Computed values

When NbAs in I4$_{1}$md (uniaxial [001] strain of +3.6%, laterally clamped) is calculated with SevenNet-l3i5 (machine-learned potential), the lowest zone-center optical phonon frequency (negative if imaginary) is 120.2 cm-1.